SrCu3O4 (Cmmm), -1.5% uniaxial strain along [010]; r²SCAN; net magnetic moment μ: 0.12 μB/atom
MnCr2S4 (P-1); HSEsol (remark: doubtful); net magnetic moment μ: 0.00 μB/atom [lab value: MnCr2S4 (spinel, Fd-3m): saturation moment per atom 0.171 μB (1.5 K, extrapolated to zero field, magnetization)]
ScMn5 (F-43m); PBEsol (remark: not the ground state); net magnetic moment μ: 0.48 μB/atom
Ni₃Ag₃O₄ (#166); PBEsol; net magnetic moment μ: 0.09 μB/atom